Computed values

calcium gadolinium oxoborate [Cm, #8] was studied in r2SCAN, where its second-order elastic constant C46 equals 4.5 GPa.
Within r2SCAN+rVV10, BaYAgSe3 [Cmcm] is found to have a B_0 of 51 GPa.